## initially unpassivated aluminum (100) surface with fluorine adsorbed to an areal density of 25.1 atoms/nm², surface area of 1.27 nm² per cell
rev-vdW-DF2//r2SCAN+rVV10 results
remark: a rebuilt layer, which a real surface needn't reach; r2SCAN+rVV10 missed its lab check on level shifts
work function: 4.69 eV
change in work function from the unmodified surface: 0.25 eV

## atomic I adlayer on Si-terminated Mo₅Si₃(110), in-plane cell area 1.01 nm²
rev-vdW-DF2 results
work function (4.0 per nm²): 4.87 eV
mean Bader charge per adsorbate (4.0 per nm²): -0.34 e
work function (5.0 per nm²): 4.96 eV
mean Bader charge per adsorbate (5.0 per nm²): -0.34 e
work function (6.0 per nm²): 5.03 eV
mean Bader charge per adsorbate (6.0 per nm²): -0.33 e

## surface-bound NH on the Si-terminated (112) plane of tetragonal-phase MoSi₂, in-plane cell area 1.24 nm²
rev-vdW-DF2 results
remark: the surface itself rearranges
work function (7.3 per nm²): 3.35 eV
mean Bader charge per adsorbate (7.3 per nm²): -1.48 e
work function (9.7 per nm²): 3.29 eV
mean Bader charge per adsorbate (9.7 per nm²): -1.47 e
work function (12.1 per nm²): 3.07 eV
mean Bader charge per adsorbate (12.1 per nm²): -1.49 e

## pseudomorphic Rh/Ir(111), 2 monolayers
r2SCAN+rVV10 results
work function: 5.21 eV
shortest distance from the first layer to substrate Ir: 2.68 Å
Bader charge per atom of the first layer: 0.09 e
magnitude of the top layer's Hirshfeld spin moment per atom: 0.42 μB
top layer's d-band centre relative to the Fermi level: -1.83 eV

## nickel monoaluminide (NiAl) (No. 221), isolated 0.72 nm thick (100) slab, 5 atomic layers, Al-terminated on both sides, ordered H adlayer of 6.1 atoms/nm² on the top surface
PBEsol on rescaled r2SCAN geometries results
remark: this method missed its lab check on elements' work functions
work function (mean of the top and bottom faces): 4.43 eV

## titanium trialuminide (Al₃Ti) (No. 139), isolated 0.64 nm thick (001) slab, D022 structure, 3 atomic layers, both faces Al-terminated
DFT (r2SCAN) results
remark: this method missed its lab check on elements' work functions
work function: 4.29 eV

## ruthenium monoaluminide (RuAl) (No. 221), isolated 0.78 nm thick (111) slab, 9 atomic layers, Al-terminated on both sides, ordered F adlayer of 6.5 atoms/nm² on the top surface
PBEsol on rescaled r2SCAN geometries results
remark: this method missed its lab check on elements' work functions
work function (mean of the top and bottom faces): 5.07 eV

## elemental ruthenium (Ru) (No. 194), isolated 1.88 nm thick (101̄0) slab, 16 atomic layers thick, outermost Ru layer on each side 0.78 Å from the subsurface layer before relaxation
RPBE on rescaled r2SCAN geometries results
remark: this method missed its lab check on elements' work functions
work function: 4.60 eV

## tantalum(III) nitride (TaN) (No. 187), isolated 1.88 nm thick (0001) slab, atomic layers: 13, termination: Ta on both faces
DFT (r2SCAN) results
remark: this method missed its lab check on elements' work functions; magnetic here, unlike the bulk, perhaps spuriously
work function: 5.14 eV

## elemental rhodium (Rh) (No. 225), isolated 1.1 nm thick (111) slab, slab of 5 atomic layers, ordered N adlayer (8 atoms/nm²) on the top surface
PBEsol on rescaled r2SCAN geometries results
remark: this method missed its lab check on elements' work functions
work function (mean of the top and bottom faces): 5.66 eV

## cobalt disilicide (CoSi₂) (No. 225), isolated [110] wire in vacuum, 0.46 nm in diameter,, modeled as a periodic Co₂Si₃ cell of 5 atoms
DFT (r2SCAN) results
remark: this method missed its lab check on elements' work functions; magnetic here, unlike the bulk, perhaps spuriously
work function: 4.37 eV

## one Sc atom on free-standing graphene with a six-atom hole (one ring), where it lands, in a periodic sheet of 66 atoms
r2SCAN+rVV10 results
work function (on the atom's side): 4.83 eV

## initially clean TiN(100) after adsorption of 8.4 O atoms per nm², surface area of 0.71 nm² per cell
RPBE//r2SCAN+rVV10 results
remark: a rebuilt layer, which a real surface needn't reach; the slab may be too thin
work function: 5.15 eV
change in work function from the unmodified surface: 2.52 eV

## pseudomorphic Ir on Pd(111), 3 monolayers
r2SCAN+rVV10 results
remark: the program warned about an electronic state; the slab's magnetism may be an artefact
work function: 5.52 eV
shortest distance from the first layer to substrate Pd: 2.74 Å
Bader charge per atom of the first layer: -0.01 e
magnitude of the top layer's Hirshfeld spin moment per atom: 0.04 μB
top layer's d-band centre relative to the Fermi level: -2.24 eV

## pseudomorphic Pd/Au(110), 1 ML coverage
r2SCAN+rVV10 results
work function: 4.68 eV
shortest distance from the first layer to substrate Au: 2.68 Å
Bader charge per atom of the first layer: 0.04 e
magnitude of the top layer's Hirshfeld spin moment per atom: 0.00 μB
top layer's d-band centre relative to the Fermi level: -1.53 eV

## surface-bound CH on the mixed Co/Si-terminated (100) plane of CoSi, in-plane cell area 1.17 nm²
rev-vdW-DF2 results
work function (6.8 per nm²): 4.04 eV
mean Bader charge per adsorbate (6.8 per nm²): -1.49 e
work function (10.2 per nm²): 3.99 eV
mean Bader charge per adsorbate (10.2 per nm²): -1.25 e

## pseudomorphic Re/Mo(110), 3 monolayers
r2SCAN+rVV10 results
work function: 4.95 eV
shortest distance from the first layer to substrate Mo: 2.70 Å
Bader charge per atom of the first layer: -0.24 e
magnitude of the top layer's Hirshfeld spin moment per atom: 0.00 μB
top layer's d-band centre relative to the Fermi level: -0.71 eV

## adlayer of MeCp on Si-terminated ZrSi2(021) (axes c < a < b), in-plane cell area 0.92 nm²
rev-vdW-DF2 results
work function (1.1 per nm²): 4.30 eV
mean Bader charge per adsorbate (1.1 per nm²): -0.64 e
work function (2.2 per nm²): 3.81 eV
mean Bader charge per adsorbate (2.2 per nm²): -0.64 e
work function (3.3 per nm²): 3.85 eV
mean Bader charge per adsorbate (3.3 per nm²): -0.62 e

## pseudomorphic Rh/Au(110), 2 monolayers
r2SCAN+rVV10 results
work function: 4.70 eV
shortest distance from the first layer to substrate Au: 2.93 Å
Bader charge per atom of the first layer: 0.07 e
magnitude of the top layer's Hirshfeld spin moment per atom: 1.38 μB
top layer's d-band centre relative to the Fermi level: -1.53 eV

## pseudomorphic V/Cu(111), 1 ML coverage
r2SCAN+rVV10 results
work function: 5.78 eV
shortest distance from the first layer to substrate Cu: 2.64 Å
Bader charge per atom of the first layer: 0.22 e
magnitude of the top layer's Hirshfeld spin moment per atom: 0.00 μB
top layer's d-band centre relative to the Fermi level: 0.56 eV

## bare molybdenum(110), inhibitor layer of acetic acid (bound by AcOH → C2H3O* + O* + ½ H2), 1.54 nm² periodic slab, molecular surface concentration 0.7 nm⁻²
r2SCAN+rVV10 results
remark: the first product reacted further
work function: 4.50 eV

## single Na atom on a freestanding 1L graphene sheet with no defects, adsorption site, 72-atom periodic sheet
r2SCAN+rVV10 results
work function (on the atom's side): 2.46 eV

## one Al atom on free-standing pristine graphene, at 4% biaxial tension, where it lands, in a periodic sheet of 72 atoms
r2SCAN+rVV10 results
work function (on the atom's side): 3.85 eV

## CuAl2 (I4/mcm), free-standing 0.96 nm diameter [001] nanowire, 24 atoms per repeat, as Al16Cu8
PBEsol on rescaled r2SCAN geometries results
remark: this method missed its lab check on elements' work functions; partly reconstructed from the ideal cut
work function: 4.35 eV

## osmium (Os) (No. 194), isolated 1.08 nm thick (0001) slab, thickness of 5 atomic planes
PBEsol on rescaled r2SCAN geometries results
remark: this method missed its lab check on elements' work functions
work function: 5.39 eV

## pseudomorphic Zn on Pd(100), 2 monolayers
r2SCAN+rVV10 results
remark: the slab's magnetism may be an artefact
work function: 4.23 eV
shortest distance from the first layer to substrate Pd: 2.57 Å
Bader charge per atom of the first layer: 0.30 e
magnitude of the top layer's Hirshfeld spin moment per atom: 0.00 μB

## (010) surface of NiSi (indexed in Pnma with b as the shortest axis), initially clean, following adsorption of 7.1 iodine atoms per nm², surface area of 1.13 nm² per cell
rev-vdW-DF2//r2SCAN+rVV10 results
remark: a rebuilt layer, which a real surface needn't reach; the starting surface has a lower form
work function: 5.24 eV
change in work function from the unmodified surface: 0.37 eV

## an adlayer of CN on Sc/Si-terminated ScSi(010) (axes c < a < b), 1.16 nm² cell
rev-vdW-DF2 results
work function (5.2 per nm²): 5.97 eV
mean Bader charge per adsorbate (5.2 per nm²): -0.78 e
work function (6.9 per nm²): 6.42 eV
mean Bader charge per adsorbate (6.9 per nm²): -0.77 e

## adsorbed layer of atomic oxygen on TiSi₂(131) (C54 phase, Si/Ti-terminated, cell axes a < b < c), in-plane cell area 1.11 nm²
rev-vdW-DF2 results
remark: the surface itself rearranges; at best metastable in rev-vdW-DF2; may be far too high, as forms that rebuild the surface were set aside
work function (16.3 per nm²): 4.98 eV
mean Bader charge per adsorbate (16.3 per nm²): -1.51 e

## pseudomorphic Ni/W(100), 1 ML coverage
r2SCAN+rVV10 results
remark: the slab's magnetism may be an artefact
work function: 5.12 eV
shortest distance from the first layer to substrate W: 2.52 Å
Bader charge per atom of the first layer: -0.44 e
magnitude of the top layer's Hirshfeld spin moment per atom: 0.04 μB
top layer's d-band centre relative to the Fermi level: -1.87 eV

## CHC adlayer on the Si-terminated IrSi(011) surface (axes b < a < c), in-plane cell area 1.57 nm²
rev-vdW-DF2 results
remark: the surface itself rearranges
work function (5.1 per nm²): 4.13 eV
mean Bader charge per adsorbate (5.1 per nm²): -1.08 e
work function (7.6 per nm²): 3.85 eV
mean Bader charge per adsorbate (7.6 per nm²): -0.86 e
work function (12.1 per nm²): 3.72 eV
mean Bader charge per adsorbate (12.1 per nm²): -0.97 e

## an adlayer of atomic Cl on Hf/N-terminated HfN(100), 1.03 nm² cell
rev-vdW-DF2 results
remark: the program warned about an electronic state
work function (4.9 per nm²): 5.54 eV
mean Bader charge per adsorbate (4.9 per nm²): -0.63 e
work function (6.8 per nm²): 5.68 eV
mean Bader charge per adsorbate (6.8 per nm²): -0.60 e
work function (7.8 per nm²): 5.81 eV
mean Bader charge per adsorbate (7.8 per nm²): -0.59 e